Within r2SCAN meta-GGA, AlBAs$_{2}$ [R3m, #160] (pressure: 5 GPa) is found to have a ΔV/V of -4.778 %.
Within r2SCAN meta-GGA, Al$_{2}$CS [P$\bar{4}$m2, #115] (pressure: 3 GPa) is found to have a ΔV/V of -2.301 %.
Within r2SCAN meta-GGA, Ga$_{2}$V$_{2}$Y [I4/mmm, #139] (pressure: 20 GPa) is found to have a ΔV/V of -12.46 %.
ZrCaN$_{2}$ [R$\bar{3}$m, #166] (pressure: 4.5 GPa) was studied in r2SCAN meta-GGA, where its ΔV/V equals -2.415 %.